DFT results

NaCuC2 [#123] was studied in MACE-MPA-0 (machine-learned potential), where its bulk modulus equals 42 GPa.

Mn substituting for Ni in V3Ni [Pm-3n] (1 in 8) was studied in r2SCAN, where its substitution energy equals 0.19 eV.

Within HSE06, Y replacing Nb (YNb) in ilmenite-type LiNbO3 (1/8 substitution) is found to have a calculated widest gap near the Fermi level of 5.164 eV and a calculated gap between filled and empty levels of 5.164 eV. In the lab, undoped LiNbO3 (trigonal, R3c) shows a band gap of 4.0 eV.

The (11-20) surface of CdZn2S3 [R3m] (3.9 Å film) was studied in HISS, where its calculated smallest direct gap equals 4.169 eV.

A (010)-oriented surface of SrPS4 [#2] (t_film = 12.7 Å) was studied in HSE06, where its electron affinity equals 3.67 eV.

A neutral Mg vacancy (site 4 of 4) in Mg3Y2 [P4/mmm] (40-atom cell) was studied in r2SCAN, where its mean outward shift of the defect site's first shell of neighbours equals -0.076 Å and its largest shift of a host atom equals 0.090 Å.

A neutral Ta vacancy (14-fold site) in Ta8Ir [I4/mmm] (27-atom cell) was studied in r2SCAN, where its mean outward shift of the defect site's first shell of neighbours equals -0.031 Å and its largest shift of a host atom equals 0.150 Å.

K2AgAuS2 [C2/m] was studied in HSE06, where its calculated smallest direct gap equals 3.341 eV.

Zr8Ni3Au [C222] was studied in HSE06, where its density of states within about 0.4 eV of the Fermi level equals 0.827 states/eV per atom.

The (11-20) surface of Pt2AuCu [P63/mmc] (6.9 Å film) was studied in r2SCAN, where its work function equals 4.83 eV.

Within r2SCAN, a neutral Hf-site vacancy (VHf) (site 2 of 4) in Hf4TaNb3N8 [#6] (32-atom host supercell, chemical potentials taken from the elemental phases) (remark: doubtful) is found to have a formation energy of 3.57 eV.

Zn replacing Ni (ZnNi) in Co2NiAg [#123] (1/8 substitution) was studied in r2SCAN, where its density of states within about 0.4 eV of the Fermi level equals 0.868 states/eV per atom, its spin polarisation near the Fermi level equals -67.01 % and its largest spin moment on one atom equals 2.047 μB.

Within PBEsol, Zn replacing In (ZnIn) in Ti4InSnC2 [#187] (1/4 substitution) is found to have a density of states within about 0.4 eV of the Fermi level of 0.411 states/eV per atom.

Within r2SCAN+SOC, Si replacing Sn (SiSn) in NiAs-type PtSn (1/24 substitution) is found to have a density of states within about 0.4 eV of the Fermi level of 0.325 states/eV per atom.

Within PET-OMAD-S (machine-learned potential), Cu2ZnPbS4 [#31] is found to have a formation energy of -0.38 eV/atom.

A neutral Ba-site vacancy (VBa) (site 2 of 2) in Ba2PtNi [#160] (supercell of 28 atoms) was studied in r2SCAN+rVV10, where its density of states within about 0.4 eV of the Fermi level equals 0.662 states/eV per atom, its spin polarisation near the Fermi level equals -3.73 %, its net spin moment of the cell equals 2.497 μB and its largest spin moment on one atom equals 0.462 μB.

A neutral C-site vacancy (VC) (site 3 of 5) in MgC5P2H16O9Cl2 [#2] (supercell of 70 atoms) was studied in DSH, where its calculated widest gap near the Fermi level equals 8.946 eV and its calculated gap between filled and empty levels equals 8.946 eV.

The (001) surface of Mg3Pd3Ga2 [Cmcm] (13.1 Å film) was studied in HSE06, where its work function equals 4.31 eV.

Within r2SCAN+rVV10, Mo replacing Cr (MoCr) in CrCo7 [#225] (1/4 substitution) is found to have a substitution energy of 0.10 eV.

Within PBEsol, the (10-11) surface of AlB2-type CrB2 [P6/mmm] (5.8 Å film) is found to have a density of states within about 0.2 eV of the Fermi level of 0.601 states/eV per atom and a largest spin moment on one atom of 0.000 μB.

A neutral Pt-on-Pd antisite (PtPd) in Fe12PtPd3 [#229] (supercell of 32 atoms) was studied in optB86b-vdW, where its density of states within about 0.4 eV of the Fermi level equals 1.258 states/eV per atom, its spin polarisation near the Fermi level equals -33.58 %, its net spin moment of the cell equals 65.55 μB and its largest spin moment on one atom equals 2.619 μB.

Within HSE06, a neutral Pd-site vacancy (VPd) (site 1 of 5) in CrPd14Ga [#123] (32-atom host supercell, chemical potentials taken from the elemental phases) (remark: doubtful: it includes the strain energy of another functional's geometry) is found to have a formation energy of 1.33 eV.

Ti4AuC2As [#187] was studied in PBEsol, where its elastic constant C33 equals 297.2 GPa, its elastic constant C44 equals 75.15 GPa, its Poisson's ratio (Hill average) equals 0.372, its longitudinal speed of sound in a polycrystal equals 5.629 km/s, its transverse speed of sound in a polycrystal equals 2.539 km/s and its elastic Debye temperature equals 360.5 K.

Within r2SCAN, CuSn2 [Fm-3m] is found to have a lattice constant a of 6.421 Å, a density of 7.552 g/cm³, a mean distance to the nearest neighbour of 2.780 Å and a mean distance from Sn to its 4 nearest neighbours of 2.780 Å.